Calculated properties

## monoclinic Cd5ZnS5Se (P2)
r2SCAN results
hole mass (harmonic mean over directions): 0.364 m_e

## monoclinic SnSi3O8 (C2)
r2SCAN results
remark: doubtful
hole mass (harmonic mean over directions): 4.667 m_e

## monoclinic LaScO3 (lanthanum scandium oxide) (P21/m), in the LaYO3 lattice
PBEsol results
remark: doubtful
hole mass (harmonic mean over directions): 2.168 m_e

## trigonal Sc5AlN6 (P31m)
PBE results
hole mass (harmonic mean over directions): 0.381 m_e
shear modulus (Hill average): 68.76 GPa
Young's modulus (Hill average): 180.4 GPa
elastic constant C11: 229.8 GPa
elastic constant C12: 162.9 GPa

## trigonal InGaP2 (P3m1)
WC results
hole mass (harmonic mean over directions): 0.194 m_e

## tetragonal SrLa4HgSe8 (I-4)
PBE+D3(BJ) results
remark: doubtful
hole mass (harmonic mean over directions): 0.380 m_e

## orthorhombic LaSbO4 (lanthanum orthoantimonate) (Cmc21)
PBE results
remark: doubtful
hole mass (harmonic mean over directions): 1.931 m_e

## rhombohedral Zn3InAlO6 (R3m), [11-20] axis strained uniaxially by -0.75%
PBE results
hole mass (harmonic mean over directions): 1.067 m_e
energy relative to the unstrained cell: 0.333 meV/atom
uniaxial stress, positive in tension: -1.079 GPa